DFT results

According to optB88-vdW//r²SCAN+rVV10, the reaction BuSH → SBu* + H* (by S-H scission; BuSH = butanethiol) on bare Ru(10$\bar{1}$0) surface (A = 0.92 nm² per cell) (remark: not checked against measurements; its electronic state is in doubt; r2SCAN+rVV10's magnetism here may be an artefact) has an E(adsorbed products) − E(separated reactants) of -3.04 eV. At the r²SCAN-D4//PBE0-D3(BJ) level, the gas-phase reaction ZrEt4 + H2O → ZrEt3(OH) + C2H6 (remark: not checked against measurements; the reactants first form a complex; the barrier from the reactants' complex may be much higher) shows a ΔH‡ (298 K), one step, relative to separated reactants of -33.4 kJ mol⁻¹. At the r²SCAN+rVV10 level, (Li, Hf)-codoped w-GaN with Li on 4.17% and Hf on 8.33% of cation sites (fully relaxed Ga$_{42}$Hf$_4$Li$_2$N$_{48}$ supercell, one special quasi-random structure) shows a V/N$_{cation}$ of 23.20 Å³, a lattice parameter ratio c/a of 1.617 and a mean dimensionless internal parameter, u of 0.3783. According to r²SCAN+rVV10, the Al(111)/w-Ga$_{0.67}$Sc$_{0.33}$N(0001)/Al(111) capacitor in short circuit (8 cation planes thick, ordered alloy with zigzag chains of the rarer cation, fcc Al strained to fit the film, single domain, at the interface that the polarization points away from) (remark: not checked against measurements; an electrode reconstructed; an interface reacted) has a density of atomic contacts across the interface between film-side N and electrode-side Al of 35.2 per nm², a shortest N(film)–Al(electrode) distance of 1.79 angstrom, an average N(film)–Al(electrode) contact distance of 1.86 angstrom, a density of atomic contacts across the interface between film-side Ga and electrode-side Al of 10.6 per nm², a shortest Ga(film)–Al(electrode) distance of 2.51 angstrom and an average Ga(film)–Al(electrode) contact distance of 2.69 angstrom. At the HSE06 on r²SCAN+rVV10 geometries level, wurtzite Al$_{0.75}$Sc$_{0.25}$N alloyed with Y at 8.33% of the cation sites ((0001) layer biaxially strained by -2%, one Al$_{32}$Sc$_{12}$Y$_4$N$_{48}$ quasirandom cell, no configurational averaging) (remark: this method missed its lab check) shows a calculated energy band gap (counting any defect levels) of 4.63 eV. According to HSE06 (partly with r²SCAN force constants) + Boltzmann transport (3- and 4-phonon and isotope scattering), boron nitride [F$\bar{4}$3m] (relaxation time approximation (RTA), T = 300 K) has a frequency up to which the spectral thermal conductivity integrates to 10% of κ$_{lat}$ of 2.7 THz, a frequency up to which the spectral thermal conductivity integrates to 50% of κ$_{lat}$ of 11 THz and a frequency up to which the spectral thermal conductivity integrates to 90% of κ$_{lat}$ of 20 THz. According to rev-vdW-DF2, the surface reaction CH$_3$NC_ads → CH$_2$NC_ads + H_ads on single-crystal Co(0001) has a stretched C-H bond length in the TS geometry (bond breaking) of 1.59 angstrom, a TS imaginary mode frequency with a frozen slab (absolute value) of 913 cm⁻¹, a net adsorbate charge at the transition state from Bader analysis of -0.76 e and a ΔZPE‡ (forward) of -0.15 eV. According to ωB97M-V//ωB97X-D3(BJ), the gas-phase dissociation Fe(dmbd)(CO)2⁺ → Fe(dmbd)(CO)⁺ + CO (dmbd: 2,3-dimethylbutadiene) (remark: not checked against measurements; a ground state's spin is unsure) has a dissociation energy D_0 of 0.78 eV. At the PBEsol + Boltzmann transport level, fcc Ir [Fm-3m] shows a ρ$_{ph}$(295 K) of 4.25 micro-ohm cm, a ρ$_{ph}$(373 K) of 5.48 micro-ohm cm and a ρ$_{ph}$(673 K) of 10.1 micro-ohm cm. At the transition-state theory on r²SCAN+rVV10 with PBEsol's prefactor level, a single Rh adatom at a B step (with a triangular microfacet), with Ag in every second site of its edge, of Rh(111) (remark: this method missed its lab check on barriers; the adatom is metastable, as it's lower once it enters or rearranges the surface; the slab's magnetism may be an artefact; the added element's arrangement is assumed; the prefactor is assumed, and may be tenfold off) shows a per-path rate constant for interlayer exchange down the step at 25 °C of 4.2e+08 s⁻¹, a per-path rate constant for interlayer exchange down the step at 100 °C of 2.3e+09 s⁻¹, a per-path rate constant for interlayer exchange down the step at 250 °C of 1.6e+10 s⁻¹ and a per-path rate constant for interlayer exchange down the step at 400 °C of 4.8e+10 s⁻¹. According to LDA, a stack of α-In2Se3-type Ga2Se3 (fourfold side up), α-In2Se3-type Ga2Se3 (fourfold side down) and α-In2Se3-type Ga2Se3 (fourfold side down) (bottom to top) in AcBbA BcCaB CaAbC stacking (stacking listed bottom to top, anions in uppercase) (remark: not checked against measurements; rough, as the gap is nearly or fully closed) has a perpendicular separation of neighbouring atomic planes across the gap between layers 1 and 2 from the bottom of 3.098 angstrom and a perpendicular separation of neighbouring atomic planes across the gap between layers 2 and 3 from the bottom of 2.988 angstrom. At the r²SCAN with HSE06 band edges level, a substitutional scandium impurity at the silicon site ($\mathrm{Sc_{Si}}$) in α-silicon nitride (6c site, 4-fold coordinated by nitrogen, average site–N distance 1.74 Å) (remark: a further charge may be stable; this method missed its lab check) shows a highest stable charge state of 1 e and a lowest stable defect charge state of -1 e. At the HSE06 level, interstitial Au in diamond cubic Si [Fd-3m] (with the pure elements as reservoirs) (remark: a lower state may be missing; not checked against measurements) shows an E$_{form}$ (E$_F$ at midgap) of 2.69 eV, an energetically most favorable charge state, Fermi level halfway between VBM and CBM of 1 e, a formation energy E$_f$ of the defect with charge +1 for a Fermi level at the top of the valence band of 2.12 eV and a formation energy E$_f$ of the defect with charge 0 for a Fermi level at the top of the valence band of 3.15 eV. At the r²SCAN level, an In atom (bonded to 5 O; 3.63 Å from the defect) at interstitial H (charge +1; as a hydroxyl; nearest metals Ga at 2.4 Å, Zn at 2.6 Å, Zn at 2.7 Å, Zn at 2.8 Å and Ga at 3.2 Å) in In-Ga-Zn oxide (amorphous, 1:3:6 metal atomic ratio) (remark: not checked against measurements; a learned potential made the glass; without the cell's charged background, about 0.2 eV higher per unit of positive charge; with the core hole its sign may differ) shows an initial-state In 1s core-level binding energy shift relative to the In average in the defect-free film of -0.20 eV and an initial-state chemical shift of the In 1s XPS binding energy from the same atom's defect-free value of 0.10 eV. At the DD-r²SCAN level, the hafnium-vacancy pair ($\mathrm{Hf_{In}}$–$\mathrm{V_{Ga}}$) in IGZO [P2/m] (ordered cation arrangement, most stable geometry at each charge q) (remark: not checked against measurements) shows a min eig(P$_{ij}$), elastic dipole tensor, q = -2, E$_F$ − E$_{VBM}$ = 0 (positive for expansion) of -5.4 eV, an elastic dipole P$_{mid}$ (intermediate eigenvalue, positive for outward expansion of the crystal), charge -2, E$_F$ = VBM of 5.6 eV and a largest principal elastic dipole component, q = -2, Fermi level referenced to and set at the VBM (positive sign for lattice dilation) of 12.4 eV. According to LDA, wurtzite AlN alloyed with In at 8.33% of the cation sites ((0001) layer biaxially strained by +1%, one quasi-random Al$_{44}$In$_4$N$_{48}$ structure, one polar domain) (remark: not checked against measurements) has an e33 of 1.74 C/m2, an e31 of -0.60 C/m2, an e15 of -0.31 C/m2 and an e31,f of -1.17 C/m2.